{"formula": "junction between GaSb and AlAs0.0625Sb0.9375 (substrate: GaSb(110))", "xc": "HSE06 with spin–orbit coupling", "electron barrier from the first layer into the second [eV]": 0.413, "hole barrier from the first layer into the second [eV]": 0.475, "calculated first layer's gap [eV]": 0.593, "calculated second layer's gap [eV]": 1.481}
{"formula": "junction between Al0.25Ga0.75As and In0.25Al0.75As0.8125P0.1875 (substrate: Al0.25Ga0.75As(001))", "xc": "HSE06 with spin–orbit coupling", "electron barrier from the first layer into the second [eV]": -0.039, "hole barrier from the first layer into the second [eV]": 0.280, "calculated first layer's gap [eV]": 1.620, "calculated second layer's gap [eV]": 1.861}
{"formula": "junction between Cd0.25Mg0.75S and Si0.125Ge0.875 (substrate: Ge(110))", "xc": "HSE06 with spin–orbit coupling", "remark": "this method failed a lab check: barrier for electrons", "electron barrier from the first layer into the second [eV]": -0.118}
{"formula": "junction between β-In0.25Ga1.75O3 and β-Ga2O3 (substrate: β-Ga2O3(−201))", "xc": "a dielectric-dependent hybrid with spin–orbit coupling", "electron barrier from the first layer into the second [eV]": 0.035, "calculated first layer's gap [eV]": 4.871, "calculated second layer's gap [eV]": 5.050}